Calculated properties

orthorhombic germanium monosulfide, 2D sheet, 1L nanosheet by rev-vdW-DF2 => average nearest-neighbour interatomic distance 2.415 angstrom, vertical height h between the lowest and highest atoms 2.577 angstrom, unit-cell edge length a 3.676 angstrom
vacancy-ordered double perovskite rubidium hexachlorostannate (111) surface in Fm3̄m, No. 225, 11.7 Å thick by r2SCAN meta-GGA => average nearest-neighbour interatomic distance 2.682 angstrom, height difference between the highest and lowest nuclei in the film 8.704 angstrom, minimum interatomic distance 2.438 angstrom
Al₂PAs (112̄0) surface in R3̄m, No. 166, 9.1 Å thick by GGA-PBE => average nearest-neighbour interatomic distance 2.493 angstrom, height difference between the highest and lowest nuclei in the film 7.504 angstrom, minimum interatomic distance 2.439 angstrom
NiSi in Pmmn, (001) surface, 9.4 Å film by GGA-PBEsol => average nearest-neighbour interatomic distance 2.337 angstrom, height difference between the highest and lowest nuclei in the film 7.870 angstrom, minimum interatomic distance 2.337 angstrom
rhombohedral LaOF in R-3m, (0001) surface, 13.4 Å film by r2SCAN meta-GGA => average nearest-neighbour interatomic distance 2.455 angstrom, height difference between the highest and lowest nuclei in the film 11.48 angstrom, minimum interatomic distance 2.404 angstrom
HZO (100) surface in Pmmn, No. 59, 5.4 Å thick by GGA-PBE => average nearest-neighbour interatomic distance 2.064 angstrom, height difference between the highest and lowest nuclei in the film 3.996 angstrom, minimum interatomic distance 2.028 angstrom
RuTe2 in Pa-3, (001) surface, 12.8 Å film by r2SCAN meta-GGA => average nearest-neighbour interatomic distance 2.601 angstrom, height difference between the highest and lowest nuclei in the film 11.23 angstrom, minimum interatomic distance 2.522 angstrom
3R-copper indium oxide (112̄0) surface, 6.7 Å thick by GGA-PBE => average nearest-neighbour interatomic distance 1.914 angstrom, height difference between the highest and lowest nuclei in the film 5.096 angstrom, minimum interatomic distance 1.831 angstrom
ScAlN2 in C2/m, (010) surface, 4.5 Å film by GGA-PBEsol => average nearest-neighbour interatomic distance 1.989 angstrom, height difference between the highest and lowest nuclei in the film 3.037 angstrom, minimum interatomic distance 1.918 angstrom
MgSiAs2, (11-20) film, about 10 Å thick (on the ordered crystal's own axes), with Bi for the outermost As by GGA-PBEsol => average nearest-neighbour interatomic distance 2.411 angstrom, vertical height h between the lowest and highest atoms 9.935 angstrom, substituent–host nearest-neighbor distance in the film 2.539 angstrom
GaS in P-6m2, sheet, 1 layer by PBE+D3(BJ) => average nearest-neighbour interatomic distance 2.357 angstrom, vertical height h between the lowest and highest atoms 4.671 angstrom, unit-cell edge length a 3.606 angstrom
TaRuO₄ (100) surface in Cmmm, No. 65, 6.4 Å thick by DFT-LDA => average nearest-neighbour interatomic distance 1.903 angstrom, height difference between the highest and lowest nuclei in the film 5.864 angstrom, minimum interatomic distance 1.819 angstrom